First-principles data

With LDA on r2SCAN+rVV10 geometries, we obtain for a free-standing (001) film of 6 cation layers cut from polar orthorhombic (Pca21) ZrO2 (polar axis c, with 1 × (3 O replaced by 2 N) on each face per 27 Å² cell, faces named by its polarization as cut) (remark: not checked against measurements) an energy of the crystal that it was cut from relative to the bulk monoclinic (P21/c) phase of 40.1 meV per cation.